HSE06 ΔSCF on r2SCAN+rVV10 geometries predicts that an F atom (bonded to Si, and to In of the surface) of intact adsorbed SiF4 on amorphous InGaZnO4 with 6.9 OH groups/nm² (areal coverage of 0.86 per square nanometer) (remark: its lab check passed, but had no case like this; one small patch, and a learned potential made the glass; the surface is metastable, as it has a lower form; a bond of the surface opens) has a F 1s core-level binding energy (CLBE, from the surface's pre-adsorption vacuum level, aligned to one measured peak) of 690.35 eV.
PBEsol ΔSCF on r2SCAN+rVV10 geometries predicts that a surface O atom (bonded to Si, and to Hf of the adsorbate; 0.2 Å above the adsorbate-free surface's top heavy atom) beside reacted Hf(NEt2)4 (turned into C16H41HfN4 (with H from the slab, on O)) on α-cristobalite SiO2(101) with 4.9 single silanols per nm² (coverage 0.61 per nm²) (remark: its lab check passed, but had no case like this; other products may be lower) has an O 1s core-level binding energy (CLBE, from the surface's pre-adsorption vacuum level, aligned to one measured peak) of 535.52 eV and an O 1s binding energy shift relative to the substrate peak of -2.42 eV.